With RPBE, we obtain for Ti diffusion along the Σ = 5 symmetrical [001] tilt boundary on the (210) plane in body-centred cubic W (remark: the same calculation in r2SCAN missed its lab check; may depend on the cell's width) a diffusion barrier of the Ti_WV_W pair along [001] of 2.72 eV and a migration activation energy Em of interstitial(cy) Ti parallel to [1-20] of 2.51 eV.